DFT results

vacancy-ordered double perovskite cesium hafnium bromide, (111) slab, 6.2 Å thick film | DFT (r2SCAN) | surface energy: 0.1 J/m2
WMoSSe2Te (P3m1), neutral S-on-W antisite defect (next to 6 Se), 48-atom supercell, elemental reference states | MACE-MPA-0+D3(BJ) (machine-learned potential) | formation energy: 3.9 eV
Re2SSeTe2 (P-1), sheet, 1 layer | HISS | electron affinity: 3.9 eV
CaHgI2 (R-3m), (11-20) slab, 11.0 Å thick film | WC | ionization energy: 4.1 eV
Ta2Nb2Ru (I4/mmm) | DFT (PBEsol) | theoretical band gap: 0.0 eV
Ra2PdO3 (Immm), (010) slab, 8.2 Å thick film | DFT (r2SCAN) | ionization energy: 2.8 eV
RuAl8, (100) film, about 13 Å thick ({110} on the underlying cubic axes), with Ti for the outermost Al | HISS | density of states within about 0.2 eV of the Fermi level: 0.372 states/eV per atom | spin polarisation near the Fermi level: -5.78 % | largest spin moment on one atom: 1.330 μB
LaAlSi2 (P-3m1), (11-20) slab, 6.2 Å thick film | rev-vdW-DF2 (remark: doubtful: it includes the strain energy of another functional's geometry) | surface energy: 1.1 J/m2
InGaAsSb (Cm), neutral In-on-Ga antisite defect (site 1 of 3), 36-atom supercell, elemental reference states | DFT (r2SCAN) | formation energy: 0.1 eV
Cd2SnO4 (Pbam), Ge substituting for Cd, 12.5% Ge | hybrid DFT (HSE06) | lattice constant a: 5.683 Å | lattice constant b: 9.829 Å | lattice constant c: 3.201 Å | mean distance from the doped site to its 6 nearest neighbours: 2.416 Å | change in volume per atom: 0.807 %
Mo2ReS5Te (Cm), atomically thin sheet, layer count 2 | r²SCAN+D3(BJ) (remark: doubtful) | work function: 4.7 eV
Ga2Al2P3Sb (C2), neutral Sb-on-Al antisite defect, 32-atom supercell, elemental reference states | PET-OMat-S (machine-learned potential) | formation energy: 2.4 eV
Re2STe3 (P-1) | HSE06+D3 | volume: 23 Å³/atom
Ru5PdGa6 (Immm), (001) slab, 12.7 Å thick film | DFT (r2SCAN) | density of states within about 0.2 eV of the Fermi level: 0.813 states/eV per atom
Heusler MgNi2In (Fm-3m) | DFT (r2SCAN) | lattice constant a: 6.118 Å; vs experiment: a = 6.167 Å (Cu2MnAl type)
BaLaNO (Pmc21), neutral F at an interstitial site, 32-atom supercell, elemental reference states | DFT (PBEsol) | formation energy: -4.2 eV
SrMg2InGe (I4mm), (100) slab, 6.8 Å thick film | DFT (LDA) (remark: doubtful: it includes the strain energy of another functional's geometry) | surface energy: 1.0 J/m2
HfTi5N4O6 (Cm), Si-on-N substitution (site 1 of 4), 1 out of 12 | DFT (r2SCAN) | lattice constant a: 10.02 Å | lattice constant b: 3.905 Å | lattice constant c: 9.993 Å | mean distance from the doped site to its 4 nearest neighbours: 2.479 Å | change in volume per atom: 3.055 %
YCuS2 (P212121), (001) slab, 12.4 Å thick film | DFT (r2SCAN) | surface energy: 0.6 J/m2
In7GaSe8, neutral Se-on-In antisite defect (site 1 of 3) in a sheet, 32-atom host supercell | DFT (PBEsol) | net spin moment of the cell: 1 μB | largest spin moment on one atom: 0.370 μB
Y8As4PSe3 (R-3m), neutral O at an interstitial site, 32-atom host supercell | DFT (PBEsol) | density of states within about 0.4 eV of the Fermi level: 0.224 states/eV per atom
Mg2AuGaSe4 (I-42m), (100) slab, 14.8 Å thick film | DFT (LDA) | theoretical smallest direct gap: 1.113 eV
Zr3RhCo2Ga3, (10-10) surface slab, ~12 Å thick, indexed on the ordered crystal's axes | DFT (PBEsol) | work function: 4.0 eV
Sn4SeTe3 (Cmmm), As-on-Se substitution, 1 out of 4 | hybrid DFT (HSE06) (remark: doubtful) | substitution energy: 0.9 eV
MoNi2Si2 (P4/mbm), (100) slab, 13.4 Å thick film | DFT (LDA) (remark: doubtful: it includes the strain energy of another functional's geometry) | surface energy: 2.7 J/m2
KAlS2 (C2/c) | hybrid DFT (HSE06) | theoretical band gap: 4.5 eV
LaYAgZn (P4mm), (110) slab, 5.1 Å thick film | hybrid DFT (HSE06) | density of states within about 0.2 eV of the Fermi level: 0.973 states/eV per atom
Cd5STeSe3 (Cm) | DFT (r2SCAN) | density: 6.755 g/cm³ | mean distance to the nearest neighbour: 2.753 Å | lattice constant a: 12.79 Å | lattice constant b: 5.746 Å | lattice constant c: 9.056 Å | β of the conventional cell: 134.9 °
K2TiSnO6 (P4mm) | DFT (r2SCAN) | spin polarisation near the Fermi level: -80.97 % | largest spin moment on one atom: 0.515 μB
WMo (Fd-3m) | DFT (r2SCAN) | theoretical band gap: 0.0 eV
BaAg3Te3 (R-3), neutral Ba vacancy, 28-atom cell, from the pure elements | hybrid DFT (HSE06) (remark: doubtful: it includes the strain energy of another functional's geometry) | formation energy: 5.4 eV
Zr2TiAu (P4/mmm), neutral Ti vacancy, 32-atom cell | SG4 | density of states within about 0.4 eV of the Fermi level: 0.987 states/eV per atom